Computed values

GaNi5Se8 (I-4m2), neutral V_Ni center (6-fold site), 28 atoms/cell
functional: vdW-DF-cx
DOS near EF (about ±0.4 eV): 0.666 states/eV per atom

Pt3S2Se6Zr (P3m1), neutral Li_i center, 36 atoms/cell
functional: GFN1-xTB (tight binding)
DOS near EF (about ±0.4 eV): 0.569 states/eV per atom

Ge4InPd3Sr2 (C222), Al_Ge center (site 2 of 3), 1/12 substitution
functional: r2SCAN
DOS near EF (about ±0.4 eV): 0.402 states/eV per atom

PdAgF6 (P-1), O substituting for F (site 1 of 6), 1 in 36
functional: HSE06
remark: doubtful: the average over energy may be far from the value at the Fermi level itself, and can even change the other way
DOS near EF (about ±0.4 eV): 0.279 states/eV per atom